Ga-site Sn near the a-Al2O3/a-InGa3Zn2O8 interface, 0.7 Å into the amorphous InGa3Zn2O8 from interface 1, at a site bonded to 4 O, Fermi level at the VBM of amorphous InGa3Zn2O8, against grey Sn and α-Ga; r2SCAN meta-GGA (remark: one site in one model; includes a wider rearrangement of the stack; not converged with the cell's size; not checked against measurements); E^f (q = -1): 3.20 eV
CH3O/Ru(0001) precovered with dmpd at a density of 1.3 nm⁻², 1.59 nm² cell, dmpd: 2,4-dimethylpentadienyl; r2SCAN+rVV10//rev-vdW-DF2 (remark: the same calculation in rev-vdW-DF2 missed its lab check on clean surfaces); ΔE_f (vs. CH4(g), H2O(g), H2(g)): 0.46 eV
SiH3SiHSiH3 on Cl-precovered (7.2 Cl/nm²) Ru/Si-terminated CsCl-type RuSi(110), simulation cell of 0.97 nm² in the surface plane; optB88-vdW//rev-vdW-DF2 (remark: the same calculation in rev-vdW-DF2 missed its lab check on clean surfaces; the surface itself rearranges; the layer rearranges into a higher form than its reference, and a lower one may exist; an adsorbate has partly split; an adsorbed state may be short-lived); energy of formation from SiH4(g) and H2(g): -1.72 eV
Al(N(CH3)2) adsorbed on Al-terminated NiAl(100); optB88-vdW//rev-vdW-DF2 (remark: the same calculation in rev-vdW-DF2 missed its lab check); formation energy ΔE_f with respect to solid aluminum and gaseous CH4, NH3 and H2: 0.13 eV